DFT results

Rb2TeBr2Cl2I2 (C2/m), -1.5% uniaxial strain along [010] / r2SCAN / atomic volume 37.5 Å³ per atom
Y3Sc3Ga2N8 (R3m) / PBEsol (remark: without LO-TO splitting) / highest Γ-point phonon frequency 618 1/cm